DFT results

[PBEsol] ordered Zr₀.₅Hf₀.₅O₂ (space group Pmmm): electron effective mass = 0.75 electron masses
[PBEsol+SOC] Mg2MnWO6 (space group P21/c), spins alternating (001) planes (remark: doubtful: it includes the strain energy of another functional's geometry): energy relative to the ferromagnetic start = -17.54 meV per Mn atom
[GAM] Sc₂InGa₂N₅ (space group P1̄), P1̄ ordering, 44% unlike pairs (remark: doubtful: it includes the strain energy of another functional's geometry): energy relative to the C2/m order = -0.641 meV/atom
[PBEsol] CePtSi (space group I4₁md), at p = 3 GPa: reflectance at 589 nm = 56.24 %, refractive index at 589 nm = 2.421, extinction coefficient at 589 nm = 3.229, refractive index at 193 nm = 1.543, extinction coefficient at 193 nm = 1.979
[HSEsol] La₂PtCuAl₄ (space group Amm2): volume = 20.4 Å³ per atom
[PBEsol] BaAu₂HfSe₄ (space group I222): lowest optical phonon at the zone centre (negative if imaginary) = 25.30 cm⁻¹
[LDA] Al₅GaP₅As (space group Pmm2), shear strain of +4.5% between the [001] and [010] directions: hole mass (harmonic mean over directions) = 0.305 m_e
[r2SCAN+rVV10] ScMn₂In₄ (space group I4/mmm): magnetic moment = 0.99 μB per atom
[HSE06+D3] BI₃ (space group P6₃/m), at p = 8 GPa: bulk modulus = 43 GPa
[r2SCAN+rVV10] NaC₁₂, two-dimensional crystal (remark: doubtful): work function = 3.23 eV
[r2SCAN] Ba₄ZrSn₂RuO₁₂ (space group R3̄m): magnetic moment = 0.10 μB per atom
[r2SCAN] ZrTa₄Mo (space group Amm2), +3% biaxial strain parallel to (010), zero out-of-plane strain: mean distance to the nearest neighbour = 2.816 Å, shortest distance from Ta to its first shell of neighbours = 2.780 Å, longest distance from Ta to its first shell of neighbours = 3.659 Å